interstitial O near the Si(110)/SiO2 interface, depth 1.2 Å in Si (interface 2), bonded to 2 Si in charge state 0 and to 2 Si in charge state -2 by hybrid DFT (HSE06) (remark: one site in one model; its rebonding leaves an atom further out short of a bond; a charge may be bound only by the small cell) => total spin magnetization in charge state -1 1 Bohr magnetons, shortest bond length of the O atom, to Si, charge state -1 1.665 angstrom, partial charge of the oxygen atom from intrinsic atomic orbitals, charge state -1 -0.94 e, highest Hirshfeld atomic spin density, on Si, q = -1 0.24 Bohr magnetons
uncovered InAs(110), band of the torsion of CH3 bonded to N (mixed with the In-N stretch of N bonded to two C and In; skeletal bend at N bonded to two C and In; one mode per cell) at the reacting site after the step SiMe3(NMe2) → SiMe3* + NMe2*, simulation cell of 1.6 nm² by rev-vdW-DF2 (remark: the product may have lower forms) => vibrational frequency in the harmonic approximation 300 cm-1
corundum (aluminum(III) oxide), Zn–H defect pair (Zn_Al–H_i), charge +2, spin 1, about C1 symmetry, nucleus: O with 3 Al at 1.91 to 2.00 Å, with the most spin by hybrid DFT (HSE06) => ¹⁷O Fermi contact term -27.5 MHz, ¹⁷O anisotropic hfi parameter (A∥ − a)/2 -60.8 MHz, ¹⁷O quadrupolar coupling constant CQ -12.7 MHz, asymmetry of the EFG tensor 0.14, spin density integrated over the atom's Voronoi cell 0.804 electrons, site-projected net spin of s character (PAW sphere) 0.013 electrons
GaAs(110) with adsorbed OH (one per top Ga) and H (one per top As), reaction O-H* + ZnEt2 → O-ZnEt* + C2H6 (first ligand exchange), surface supercell of 1.35 nm² by ωB97M-V//r2SCAN+rVV10 (remark: r2SCAN+rVV10 missed its lab check on barriers) => barrier height referenced to the adsorbed state 0.92 eV, saddle-point energy relative to the separated reactants 0.04 eV, reverse reaction barrier relative to the adsorbed product state 1.67 eV, overall reaction barrier, maximum energy rise from any state to a subsequent state, including product desorption 0.92 eV